DFT results

monoclinic ZrO2, Y-H pair (Y_Zr–H_i), charge +1, spin 1/2, about C1 symmetry, nucleus: Zr with 7 O at 2.06 to 2.31 Å, 2.13 Å from the atom with the most spin by r2SCAN on HSE06 geometries (remark: a lower, rearranged state exists; the sign means little, as η is near 1) → ⁹¹Zr quadrupole coupling constant CQ -24.5 MHz
VN(001)/wz-Al0.67Sc0.33N(0001)/VN(001) stack in short circuit, 8-cation-layer film, minority cations ordered in zigzag chains, NaCl-type VN electrodes strained to the film's lattice, monodomain, sharp interfaces by RPBE on r2SCAN+rVV10 geometries (remark: the same calculation in HSE06 missed its lab check; sensitive to spin) → electron Schottky barrier height with polarization pointing away from the interface 1.27 eV, φBn at the interface where P points from the film into the electrode 0.56 eV, p-type Schottky barrier with polarisation pointing away from the interface 1.41 eV, hole Schottky barrier height with polarization pointing toward the interface 2.12 eV
elementary step CH3CH2OH* → CH2CH2OH* + H* on CO-covered Ru(0001) with 9.8 preadsorbed CO per nm², periodic surface cell of 1.02 square nanometres by rev-vdW-DF2 (remark: not checked against measurements) → ΔEr (each adsorbed species calculated separately) 0.04 eV
Ge(100)-(2×1), with one OH and one H on each dimer, and every OH on the same side of the row, band of the C-C stretch of CH3 bonded to C (mixed with the N-C stretch of CH3 bonded to N; the highest in wavenumber of 3 such; one mode per cell) at the reacting site after the step O-H* + Hf(NEtMe)4 → O-Hf(NEtMe)3* + HNEtMe, 1.3 nm² cell by DFT-PBEsol (remark: not checked against measurements; the product may have lower forms; rough, from few k-points) → absolute IR intensity A per cell (E ∥ surface, both directions summed) 40 km/mol